DFT results

Task: estimate the PBE result for rock-salt CsCl (001) (6.9 Å slab).
Answer: conduction band minimum below the vacuum level 1.07 eV

Task: estimate the LAK result for the neutral Co vacancy in B2 CoAl (Co-rich environment, 32 atoms per supercell) (remark: doubtful: it includes the strain energy of another functional's geometry).
Answer: defect formation enthalpy ΔHf 1.13 eV

Task: estimate the r²SCAN result for a N atom occupying a C lattice site (site 4 of 7) in 21R-SiC (14.3% N doping) (remark: doubtful).
Answer: M_tot per cell 0.220 Bohr magnetons and maximum local spin moment 0.026 Bohr magnetons

Task: estimate the PW91 result for red ZnP2 (001) (13.8 Å slab).
Answer: conduction band minimum below the vacuum level 3.57 eV

Q: What does PBEsol give for a Zn atom occupying an In lattice site in indium lithium oxide InLiO (space group P4/mmm) (ε_biaxial = -1.5%, strain plane (001) in the ordered-cell basis, doping level 1/8)?
A: The substitution energy is -0.08 eV.

Task: estimate the PBEsol result for the (11-20) facet of tantalum tin sulfide TaSnS2 (space group P6_3/mmc) (6.6 Å slab).
Answer: WF 4.23 eV

Task: estimate the PBE result for a C atom occupying a N lattice site (next to 1 Ga and 5 Sc) in scandium indium gallium nitride Sc3InGa2N6 (space group Cm) (substituted fraction x = 1/12) (remark: doubtful: it includes the strain energy of another functional's geometry).
Answer: substitution energy 3.91 eV

Q: What does PBE+D4 give for a free-standing 2D crystal of Bi2Sb2Se3STe2 (space group Pm) (layer count 1) (remark: doubtful)?
A: The valence band maximum below the vacuum level is 5.61 eV.

Q: What does PET-OMat-S (machine-learned potential) give for the (100) facet of nisbite (NiSb2) (7.8 Å slab)?
A: The E_surf is 0.94 J/m2.

Task: estimate the r²SCAN result for Si substituting for As in Ga3As2P (space group I-4m2) (1 in 10).
Answer: unit cell dimension a 3.958 angstrom, c-axis length 16.73 angstrom, average nearest-neighbor distance at the 4-coordinate dopant site 2.377 angstrom and change in average atomic volume -0.196 %

Q: What does PBE give for α-quartz GeO2 (0001) (space group P3_221) (5.7 Å slab) (remark: doubtful: it includes the strain energy of another functional's geometry)?
A: The E_surf is 1.65 J/m2.

Task: estimate the LDA result for an In atom occupying a Ge lattice site in ordered Sn0.5Ge0.25Si0.25 (space group R3m) (14.3% In doping).
Answer: density of states within about 0.4 eV of the Fermi energy 0.171 states/eV per atom

Q: What does HSE06@PBE give for a free-standing 2D crystal of hafnium tin selenide HfSn2Se6 (space group C2/m) (2 ML)?
A: The conduction band minimum below the vacuum level is 5.36 eV.

Q: What does PBEsol give for CdZnAl3GaO8 (space group R3m)?
A: The average electron effective mass is 0.30 m_e.

Q: What does PBE give for Ca substituting for Y in YRu2Si2 (space group I4/mmm) (1 in 5)?
A: The density of states within about 0.4 eV of the Fermi energy is 0.484 states/eV per atom.

Q: What does PBEsol give for the (110) surface of MnFeNi2 (space group P4/mmm) (5.6 Å film)?
A: The density of states within about 0.2 eV of the Fermi energy is 0.843 states/eV per atom, the spin polarization near the Fermi level is -52.45 % and the maximum local spin moment is 4.003 Bohr magnetons.

Q: What does PBE give for the (11-20) facet of Li-Pt compound Li2Pt (space group P6/mmm) (10.4 Å slab)?
A: The density of states within about 0.2 eV of the Fermi energy is 0.258 states/eV per atom.

Q: What does SevenNet-l3i5 (machine-learned potential) give for the indium copper oxide InCu3O2 (space group R-3m)?
A: The G_Hill is 10.95 GPa, the Young's modulus (Voigt–Reuss–Hill average) is 30.75 GPa, the second-order elastic constant C11 is 72.99 GPa, the second-order elastic constant C12 is 53.48 GPa, the second-order elastic constant C13 is 40.67 GPa and the second-order elastic constant C33 is 66.85 GPa.

Q: What does PBEsol give for a (110) film of HgMgS2 (about 11 Å thick ({100} on the underlying cubic axes))?
A: The WF is 4.92 eV.

Q: What does PBE+D3(BJ) give for antifluorite K2O (110) (6.7 Å slab)?
A: The conduction band minimum below the vacuum level is 1.57 eV.

As measured, bulk HfO2 (phase not stated) has a band gap of 5.8 eV.
Task: estimate the PBEsol result for the (100) facet of hafnium oxide HfO2 (space group P4_2/nmc) (5.3 Å slab).
Answer: calculated bandgap 2.56 eV

Task: estimate the PBEsol result for the hafnium zirconium titanium nitride HfZr2Ti3N6 (space group C2/m).
Answer: unit cell dimension a 10.31 angstrom, cell length b 3.103 angstrom, c-axis length 8.764 angstrom, mass density 7.720 g/cm^3, mean distance to the closest neighbouring atom 2.127 angstrom and conventional unit cell angle β 115.4 degrees

Measurements on Fe (Im-3m) find a mean surface energy of 2.17 J/m².
Task: estimate the PET-OMAD-S (machine-learned potential) result for epsilon-Fe (0001) (9.5 Å slab).
Answer: E_surf 2.80 J/m2

Q: What does PBE+D3(BJ) give for BiSbSeSTe (space group P2/m)?
A: The average nearest-neighbor distance around Se (CN = 3) is 2.837 angstrom and the average nearest-neighbor distance around S (CN = 3) is 2.730 angstrom.

Task: estimate the HSE06@PBE result for the tantalum niobium oxide TaNbO5 (space group Cm).
Answer: calculated bandgap 3.97 eV

Task: estimate the PET-OMat-S (machine-learned potential) result for V2FePd (space group P4/mmm) (remark: without LO-TO splitting).
Answer: highest optical phonon frequency at Γ 297 cm-1

Task: estimate the PBEsol result for the (10-11) facet of Re-Fe compound ReFe3 (space group P6_3/mmc) (8.8 Å slab) (remark: doubtful).
Answer: mean distance to the closest neighbouring atom 2.378 angstrom, slab thickness between the outermost nuclei 8.023 angstrom and minimum interatomic distance 2.292 angstrom

Q: What does r²SCAN give for the (11-20) facet of zinc aluminum carbide ZnAl3C3 (space group R3m) (5.1 Å slab)?
A: The WF is 4.20 eV.

As measured, SiO2 (amorphous) has an ionisation energy of 9.4 eV.
Task: estimate the PBE+D3(BJ) result for the (110) facet of stishovite (SiO2) (space group P4_2/mnm) (12.0 Å slab).
Answer: valence band maximum below the vacuum level 7.98 eV

Task: estimate the PET-OMAD-S (machine-learned potential) result for Li2BaSrB6S12 (space group P1).
Answer: B0 22 GPa

Task: estimate the PBEsol result for the neutral Mo vacancy in titanium niobium molybdenum nitride TiNb2MoN4 (space group P2/m) (32 atoms/cell).
Answer: density of states within about 0.4 eV of the Fermi energy 0.380 states/eV per atom

Task: estimate the PET-MAD-S 1.6 (machine-learned potential) result for the (11-20) surface of NbSiC2 (space group R3m) (6.4 Å film).
Answer: E_surf 2.06 J/m2